SevenNet-0 (machine-learned potential) predicts that AlP (space group P42/mnm) (+1.5% biaxial strain in the (100) plane) has an E_strain of 2.976 meV atom⁻¹ and a ⟨σ∥⟩ (tension positive) of 1.650 GPa.
CHGNet 0.3.0 (machine-learned potential) predicts that Ru₂Co₂Ni (space group P2/m) (-2% biaxial strain in the (001) plane) has an E_strain of 12.65 meV atom⁻¹ and a ⟨σ∥⟩ (tension positive) of -8.761 GPa.
Tersoff (force field) gives SiGe (space group P21) (-3% uniaxial strain along [100], other dimensions held) an E_strain of 5.531 meV atom⁻¹ and a uniaxial stress (+ tensile, − compressive) of -2.968 GPa.
BLYP predicts that RbCdSbBr₃Cl₃ (space group P1) (-1.6% uniaxial strain along [100]) has an E_strain of 0.526 meV atom⁻¹ and a uniaxial stress (+ tensile, − compressive) of -0.231 GPa.